Calculated properties

r²SCAN+rVV10 run on Cs2TlP7 (space group Cm), (110) surface finished: surface energy = 0.2 J/m²
DFT-r2SCAN run on trigonal C4Na5S2(0001) surface (space group P-3m1, No. 164) finished: surface energy = 0.0 J/m²
DFT-r2SCAN run on Y3InC2 (space group Cmcm), (130) surface finished: surface energy = 0.9 J/m²
r²SCAN+rVV10 run on CrVO2(OH)2 (space group Pmn21), (010) surface finished: surface energy = 1.7 J/m²
r²SCAN+rVV10 run on cubic AlCaGeO6Sr(211) surface (space group F-43m, No. 216) finished: surface energy = 1.6 J/m²
r²SCAN+rVV10 run on PtSbAs (space group P213), (100) surface finished: surface energy = 1.2 J/m²
DFT-r2SCAN run on DyGaAl (space group P63/mmc), (11-24) surface finished: surface energy = 1.3 J/m²
r²SCAN+rVV10 run on Ba2CeS4 (space group Pbam), (010) surface finished: surface energy = 0.7 J/m²
r²SCAN+rVV10 run on rhombohedral Pb5Pd2Te2(0001) surface (space group R-3m, No. 166) finished: surface energy = 0.6 J/m²
DFT-r2SCAN run on CdP2 (space group Pna21), (111) surface (remark: may be polar) finished: surface energy = 0.7 J/m²
r²SCAN+rVV10 run on monoclinic InK5Se4(10-1) surface (space group P2_1/c, No. 14) finished: surface energy = 0.3 J/m²
r²SCAN+rVV10 run on trigonal Se7W2(0001) surface (space group P3, No. 143) (remark: perhaps lowered by a distortion) finished: surface energy = 0.2 J/m²
DFT-r2SCAN run on Cu6AlSi (space group Pmm2), (010) surface finished: surface energy = 1.4 J/m²
DFT-r2SCAN run on triclinic As2CuGaGeP2Si(11-1) surface (space group P1, No. 1) (remark: may be polar) finished: surface energy = 0.9 J/m²
r²SCAN+rVV10 run on monoclinic S2Sb(001) surface (space group C2/m, No. 12) finished: surface energy = 0.2 J/m²
DFT-r2SCAN run on cubic beryllium dichloride(111) surface (space group I-43m, No. 217) (remark: may be polar) finished: surface energy = 0.7 J/m²